First-principles data

compound; space group; case; functional; remark; calculated smallest direct gap [eV]; experimental value
silicon(IV) selenide; Ibam; P = 8 GPa; optB88-vdW; -; 1.439; -
ordered W₀.₅Mo₀.₅SeTe; P6̄m2; -; HSE06@PBE; -; 1.048; -
19H-carborundum; -; under uniaxial strain of +4.5% in the [0001] direction, other dimensions fixed; HSE06@PBE; -; 4.084; unstrained SiC (3C, F-43m): smallest direct gap = 6.0 eV (298 K)
ordered In₀.₅Al₀.₅N; P6̄m2; -; HSE06@PBE; -; 2.137; In0.5Al0.5N (alloy, wurtzite, P63mc): optical gap = 2.56 eV (film, sputtered on sapphire, degenerate n-type 10^20-10^21 cm-3, Burstein-Moss shifted)
ordered PbS₀.₂Se₀.₈; R3m; -; AM05; -; 1.140; -
ordered Li₀.₅Na₀.₅Cl; R3̄m; P = 9 GPa; GGA-PBEsol; -; 6.414; -
InGa2P3; I-4m2; -; HSE06@PBE; -; 2.059; -
SrPbZrHfO6; Pm; -; B3LYP; -; 5.023; -
BaSrHf2O6; P4/mmm; -; PBE0@PBE; -; 6.410; -
SnHfCaPbO₆; F4̄3m; -; mBJ; doubtful: the gap is so narrow that the bands may be crossed or inverted; 0.016; -
SrCaAsI; Pmm2; +0.5% biaxial strain in the (001) plane; HSE03; -; 1.538; -
Ge₃Si₁₁; R3m; -1% axial strain in the [0001] direction; GFN1-xTB (tight binding); -; 0.939; -
BiKGe₂O₆; I4̄2m; fixed KBiHf₂O₆ cell; HSEsol; -; 1.106; -
hafnium(IV) sulfide; P4₂/nmc; -; GLLB-SC; -; 1.786; -
AlIn₅P₄As₂; Cm; -; HSE06@PBE; -; 1.212; -
TiCuLi₂NaSe₄; P4̄2m; -; GGA-PBE; -; 1.857; -